DFT results

Q: What does GAM give for L12 FePd₃ (Pm3̄m)?
A: The density of states within about 0.4 eV of the Fermi level is 1.014 states/eV per atom, the spin polarisation near the Fermi level is -59.06 %, the largest spin moment on one atom is 3.473 μB, the magnetocrystalline anisotropy (positive for an easy axis) is 0.000 meV/atom, the magnetocrystalline anisotropy per volume (positive for an easy axis) is 0.000 MJ/m³ and the orbital moment of the most magnetic element is 0.082 μB.
Experiment gives it an ordered moment of 3.1 μB (ordered, for Fe).

Task: estimate the HSE06 hybrid DFT result for a neutral Pd vacancy in Pd2Au5Zn (Pbam) (32-atom cell).
Answer: density of states within about 0.4 eV of the Fermi level 0.235 states/eV per atom

Q: What does DFT (PBEsol) give for the neutral point defect v_La in LaHfGe₃ (P6₃/mmc) (cell size N_atoms = 30)?
A: The density of states within about 0.4 eV of the Fermi level is 0.441 states/eV per atom.

Q: What does HSE06 hybrid DFT give for the point defect Zn_Au in L12-ordered Au₃Cu (sublattice concentration 1/24)?
A: The density of states within about 0.4 eV of the Fermi level is 0.250 states/eV per atom.

Q: What does DFT (PBEsol) give for the point defect Ge_Si in WRu₃Si₂ (P4/mmm) (with 12.5% germanium)?
A: The density of states within about 0.4 eV of the Fermi level is 0.450 states/eV per atom.

Q: What does HSE06 hybrid DFT give for Ag₅InSn (P4/mmm)?
A: The density of states within about 0.4 eV of the Fermi level is 0.327 states/eV per atom.

Task: estimate the r2SCAN+SOC result for iridium oxide (P4₂/mnm).
Answer: density of states within about 0.4 eV of the Fermi level 0.441 states/eV per atom

Task: estimate the r2SCAN meta-GGA result for Zr substituting for Ta (next to 12 Co, 3 Ta and 1 Ti) in TiTa2NbCo8 (Cm) (1 in 6).
Answer: density of states within about 0.4 eV of the Fermi level 1.082 states/eV per atom, spin polarisation near the Fermi level 1.68 % and largest spin moment on one atom 1.548 μB

Q: What does r2SCAN meta-GGA give for Zr4PdPt3In8 (I4/mmm)?
A: The density of states within about 0.4 eV of the Fermi level is 0.419 states/eV per atom and the energy of mixing from ZrPdIn2 and ZrPtIn2 in the P4/mmm structure is -3.092 meV/atom.

Q: What does r2SCAN meta-GGA give for RhNi4Cu15 (P4/mmm)?
A: The density of states within about 0.4 eV of the Fermi level is 0.702 states/eV per atom.

Task: estimate the DFT (PBEsol) result for Sr₂Zn₄GeSi₃ (P4̄m2).
Answer: density of states within about 0.4 eV of the Fermi level 0.196 states/eV per atom

Q: What does r2SCAN+SOC give for Ti₃Sn (Pm3̄m)?
A: The density of states within about 0.4 eV of the Fermi level is 1.343 states/eV per atom.

Q: What does SOGGA give for Ti₅Pd (P4/mmm)?
A: The density of states within about 0.4 eV of the Fermi level is 1.311 states/eV per atom.

Q: What does r2SCAN meta-GGA give for the neutral point defect v_La (15-fold site) in Mg₃La₄Co₂ (P2/m) (cell size N_atoms = 36)?
A: The density of states within about 0.4 eV of the Fermi level is 0.842 states/eV per atom.

Task: estimate the DFT (PBEsol) result for the neutral point defect Au_Ca (next to 2 Au and 14 Zn) in Ca₃Au₂Zn₉ (C2/m) (cell size N_atoms = 28).
Answer: density of states within about 0.4 eV of the Fermi level 0.374 states/eV per atom

Task: estimate the DFT (PBEsol) result for InAlPSb (P3m1).
Answer: density of states within about 0.4 eV of the Fermi level 0.130 states/eV per atom

Task: estimate the WC result for UWN₄ (P4/mmm).
Answer: density of states within about 0.4 eV of the Fermi level 0.414 states/eV per atom

Task: estimate the r2SCAN meta-GGA result for Ni₆SiS₂ (I4mm).
Answer: density of states within about 0.4 eV of the Fermi level 0.609 states/eV per atom

Task: estimate the HISS result for the point defect Ti_Zr in Zr₂PtSi₂ (C2/m) (sublattice concentration 1/14).
Answer: density of states within about 0.4 eV of the Fermi level 0.401 states/eV per atom

Q: What does WC give for the point defect Mn_Co in CaCoSi (P4/nmm) (sublattice concentration 1/8)?
A: The density of states within about 0.4 eV of the Fermi level is 0.680 states/eV per atom.

Q: What does HSE06 hybrid DFT give for a neutral Sn-on-In antisite in Zr2InSn (P4/mmm) (32-atom cell)?
A: The density of states within about 0.4 eV of the Fermi level is 0.418 states/eV per atom.

Q: What does DFT (PBEsol) give for the point defect Li_Ga in IrGa₄Al (I4/mcm) (sublattice concentration 1/16)?
A: The density of states within about 0.4 eV of the Fermi level is 0.366 states/eV per atom.

Q: What does HSE06 hybrid DFT give for the neutral point defect v_Sr (next to 12 Pt and 4 Sr) in Sr₃YPt₈ (Cm) (cell size N_atoms = 36)?
A: The density of states within about 0.4 eV of the Fermi level is 0.492 states/eV per atom.

Q: What does r2SCAN meta-GGA give for ScCu₂O₄ (C2/c) (remark: doubtful: the cells may differ in a second way, such as a distortion that only some of them made, so their differences needn't come from the stated change)?
A: The density of states within about 0.4 eV of the Fermi level is 0.254 states/eV per atom, the spin polarisation near the Fermi level is 89.43 % and the largest spin moment on one atom is 0.348 μB.

Q: What does HSE06 hybrid DFT give for the point defect Hf_Y (next to 4 Al and 4 Zn) in Y₄ZnAl₃ (P4/mmm) (with 25% hafnium)?
A: The density of states within about 0.4 eV of the Fermi level is 0.386 states/eV per atom.

Task: estimate the HSE06 hybrid DFT result for WMo2Al (P42/mmc).
Answer: density of states within about 0.4 eV of the Fermi level 0.358 states/eV per atom, shear modulus (Hill average) 142.7 GPa, Young's modulus (Hill average) 361.3 GPa, elastic constant C11 495.4 GPa, elastic constant C12 146.9 GPa and elastic constant C13 126.4 GPa

Task: estimate the HSE06 hybrid DFT result for the point defect Cu_Rh (site 1 of 2) in Ti₆Rh₇Al₁₆ (Fm3̄m) (sublattice concentration 1/7).
Answer: density of states within about 0.4 eV of the Fermi level 0.305 states/eV per atom

Task: estimate the r2SCAN meta-GGA result for Sc₄TeSe₃ (Pm3̄m).
Answer: density of states within about 0.4 eV of the Fermi level 0.680 states/eV per atom

Task: estimate the DFT-LDA result for Fe substituting for V in Mg2VO4 (Fd-3m) (1 in 4).
Answer: density of states within about 0.4 eV of the Fermi level 0.343 states/eV per atom, spin polarisation near the Fermi level 52.33 %, net spin moment of the cell 6.797 μB and largest spin moment on one atom 3.911 μB

Task: estimate the DFT (PBEsol) result for the neutral point defect Niᵢ in RuNiAl₁₂ (Amm2) (cell size N_atoms = 28).
Answer: density of states within about 0.4 eV of the Fermi level 0.387 states/eV per atom

Q: What does r2SCAN+D3(BJ) give for TaNb₂WSe₈ (Pmm2)?
A: The density of states within about 0.4 eV of the Fermi level is 0.531 states/eV per atom.

Task: estimate the v2-sregTM result for the neutral point defect v_Sr in SrMg₉Y₂ (R3̄m) (cell size N_atoms = 48).
Answer: density of states within about 0.4 eV of the Fermi level 0.842 states/eV per atom